Computed values

formula; functional; result
As-for-Ge substitution on the amorphous side of the Ti₀.₃₃(Si,Ge)0.67/Si₀.₅Ge₀.₅ junction (sample 2, site 5, local environment: 5 Ti, 1 Ge, 1 Si); r2SCAN (VASP, relaxed); "impurity segregation energy from the bulk -1.14 eV; electron Schottky barrier shift Δφ_Bn -0.0202 eV; excess volume introduced by the dopant 0.935 Å^3"
Σ5(310) tilt GB of Cu; LDA (CP2K, on a learned potential's structure, transmission mesh ang: 180); area-specific resistance (ASR) 0.1488 fΩ m²
O on the W(110)-supported Re monolayer with an interlayer of Ir (slab strained by +5%); PET-MAD (a learned potential); "ΔE_ads(O, θ = 1/4 ML) -5.63 eV; ΔE_ads(O, 1/4 → 1/2 ML) -4.40 eV; differential E_ad of O (θ from 1/2 to 1 ML) -3.99 eV; O–surface stretching frequency at 1/4 ML 412 1/cm"
a (11-23) grain boundary in Ru with B in hole 1 and B in hole 2; PET-MAD (a learned potential); "E_seg per defect -2.09 eV; specific grain-boundary energy -0.799 J/m^2; excess volume V_ex 0.548 Å"
GB in Ru with boundary plane (10-12); r²SCAN; "specific grain-boundary energy 1.00 J/m^2; excess volume V_ex 0.0906 Å; area-specific resistance (ASR) 0.5595 fΩ m²"
O₂ on the cobalt (0001) surface at an oxygen coverage of 3/8 monolayer (oxygen placed away from the pair); PET-MAD (a learned potential); "E_a for O₂ dissociation 0.00 eV; energy of dissociative adsorption of O₂ -5.79 eV"
oxygen on Nb(110); BEEF-vdW (VASP); "ΔE_ads(O, θ = 1/4 ML) -4.72 eV; ΔΦ at 1/4 ML -0.0043 eV; O–surface stretching frequency at 1/4 ML 463 1/cm"
Σ3(111) grain boundary in Mo with C at interstitial sites 1 and 3; LDA (SIESTA, on a learned potential's structure, single-ζ); area-specific resistance (ASR) 1.076 fΩ m²
P-for-Ge substitution on the amorphous side of the Ti₀.₅₀(Si,Ge)0.50/Si₀.₅Ge₀.₅ junction (sample 4, site 6, local environment: 7 Ti, 1 Ge, 1 Si); a tunnelling model on r2SCAN (VASP, unrelaxed); log₁₀ of the contact resistance-area product in Ω·cm² -9.02
a (10-13) grain boundary in Ru with C in hole 1 and O in hole 2 and C in hole 3; PET-MAD (a learned potential); "E_seg per defect -0.582 eV; specific grain-boundary energy -0.631 J/m^2; excess volume V_ex 0.845 Å"
Si(110)/SiO₂ interface (model A, ε = +1.1%) with Si hopping via O-Si⁴⁺-O around site 8 (θ(Si-O-Si) = 129°, 153°); r2SCAN (VASP, on a learned potential's structure); "energy of formation relative to the atom in the silicon crystal 3.69 eV; energy difference for the hop (final minus initial) -0.119 eV"
oxygen on a monolayer of Os on Ru on Os(0001) at -1.3% strain; PET-MAD (a learned potential); "ΔE_ads(O, θ = 1/4 ML) -3.38 eV; ΔE_ads(O, 1/4 → 1/2 ML) -3.07 eV; differential E_ad of O (θ from 1/2 to 1 ML) -2.48 eV; O–surface stretching frequency at 1/4 ML 534 1/cm"
Σ = 3 (111) boundary in molybdenum with S_Mo at the site of small free volume; LDA (VASP, on a learned potential's structure); "E_seg per defect -2.20 eV; specific grain-boundary energy -0.0488 J/m^2"
oxygen on Mo(110), after 1 L of O2 at 450 K; the mean of r2SCAN and BEEF-vdW; "differential adsorption energy ΔE_diff of the last O adatoms -4.27 eV; average adsorption energy per O atom -4.19 eV"
Be jump along Si(0)-Si(2+)-O in model A of the SiO₂/Si(001) interface (entry 30, Si-Si distance 2.39 Å, Si-O-Si angle 141°) with a net charge of +1; r2SCAN (CP2K, relaxed); "energy difference for the hop (final minus initial) -0.776 eV; activation barrier E_a for the diffusion jump 0.392 eV"
Ge-site Se impurity in the amorphous overlayer of the Ti₀.₅₀(Si,Ge)0.50/Si₀.₅Ge₀.₅ contact (wide sample #1, site #5, neighbors Ti ×1, Ge ×1, Si ×2); PET-MAD (a learned potential, unrelaxed); impurity segregation energy from the bulk -1.59 eV
Sb for Si in the film (site 4, with 7 Ti and 3 Si as neighbours) at a contact of amorphous Ti0.50Si0.50 on Si, sample 3; a tunnelling model on r2SCAN (VASP, relaxed); log₁₀ of the contact resistance-area product in Ω·cm² -9.39
O₂ on Rh(111) precovered with 1/4 ML O; PET-MAD (a learned potential); "E_a for O₂ dissociation 0.00 eV; energy of dissociative adsorption of O₂ -4.46 eV"
Σ3(111) grain boundary of copper with solute O in interstice 1; LDA (SIESTA, on a learned potential's structure, single-ζ); area-specific resistance (ASR) 0.8372 fΩ m²
In in a film-side void at the interface of amorphous Ti₀.₅₀(Si,Ge)0.50 on Si₀.₅Ge₀.₅ (sample 11, site 2, coordinated by 6 Ge and 1 Si); PET-MAD (a learned potential, unrelaxed); impurity segregation energy from the bulk -0.544 eV
In for Si in plane 4 (site 1, with 4 Si as neighbours) at a contact of amorphous Ti0.33Si0.67 on Si, sample 2; a tunnelling model on r2SCAN (VASP, relaxed); log₁₀ of the contact resistance-area product in Ω·cm² -9.34
Ge hopping along Si⁰-Si³⁺-O at a Si(001)/SiO2 interface, model A (entry 1: Si-Si 2.39 Å, Si-O-Si 118°); PET-MAD (a learned potential); "energy difference for the hop (final minus initial) 0.718 eV; activation barrier E_a for the diffusion jump 0.768 eV"
the insertion of Al(CH3) into H3Ge-NHSiH3; OrbMol (a learned potential, on PBE0 structures); "E_bind of the complex 25.16 kJ/mol; energy barrier of the insertion reaction 21.60 kJ/mol; reaction energy ΔE -223.24 kJ/mol"
Σ3(112) grain boundary in Mo with S at interstitial site 1 and O at interstitial site 2, in a 3-fold supercell; r2SCAN (our DFT code, on a learned potential's structure, mesh ang: 32); E_seg per defect -0.685 eV
S for Si in plane 1 (site 1, with 2 Ge and 2 Si as neighbours) at a contact of amorphous Ti0.50(Si,Ge)0.50 on Si0.5Ge0.5, sample 12; a tunnelling model on r2SCAN (our DFT code, unrelaxed); log₁₀ of the contact resistance-area product in Ω·cm² -9.44
sample 14 of the contact of amorphous Ti₀.₅₀Si₀.₅₀ on silicon with Si replaced by Ga at plane 3, site 1 (4 Si neighbours); a tunnelling model on r2SCAN (VASP, relaxed); log₁₀ of the contact resistance-area product in Ω·cm² -9.15
Si hopping along O-Ge(for Si⁴⁺)-O at a Si(110)/SiO2 interface, model D (around 28: Si-O-Si 158° and 135°) at +3.0% strain; r2SCAN (VASP, relaxed, arrangements: 3); "energy of formation relative to the atom in the silicon crystal 2.51 eV; energy difference for the hop (final minus initial) -0.904 eV"
O on Ni(111) under +2% strain; r2SCAN (our DFT code, four layers); "ΔE_ads(O, θ = 1/4 ML) -2.70 eV; ΔΦ at 1/4 ML 0.93 eV"
insertion of BF into the H₃Si–SiH₂Cl bond; ωB97M-V (Psi4, def2-TZVPD); "energy barrier of the insertion reaction 78.12 kJ/mol; reaction energy ΔE -142.75 kJ/mol; singlet-triplet energy difference of the attacking reactant 359.10 kJ/mol"
insertion of CBrI into the H₃C–SnH₃ bond; CCSD(T) at the basis limit; "energy barrier of the insertion reaction 31.44 kJ/mol; reaction energy ΔE -305.23 kJ/mol; singlet-triplet energy difference of the attacking reactant 58.17 kJ/mol"
iridium (111) surface with adsorbed O from an O₂ exposure of 1 × 10⁻⁶ Torr·s at 400 K; PET-MAD (a learned potential); "differential adsorption energy ΔE_diff of the last O adatoms -2.59 eV; average adsorption energy per O atom -2.76 eV"
sample 3 of the contact of amorphous Pt₀.₅₀Si₀.₅₀ on silicon with Si replaced by P at plane 3, site 1 (4 Si neighbours); r2SCAN (VASP, relaxed); "impurity segregation energy from the bulk -0.919 eV; electron Schottky barrier shift Δφ_Bn -0.581 eV; excess volume introduced by the dopant -1.63 Å^3"